Calculated properties

HSE06 on r2SCAN geometries run on amorphous InGaZnO4, In atom (neighbours O at 1.98, 2.08, 2.10 and 2.10 Å; nearest metal Ga at 3.16 Å; 2.65 Å from the defect) at an O vacancy (charge +1; the missing O was bonded to 2 In and 2 Ga; nearest metals In at 2.0 Å, Ga at 2.1 Å, Ga at 2.3 Å, In at 2.6 Å and Zn at 2.9 Å) (remark: a learned potential made the glass; it may ionize in a larger cell; this form is never the stable one in HSE06) finished: net s spin on the atom (in its PAW sphere) = 0.007 electrons, net p spin on the atom (in its PAW sphere) = 0.002 electrons, net d spin on the atom (in its PAW sphere) = 0.001 electrons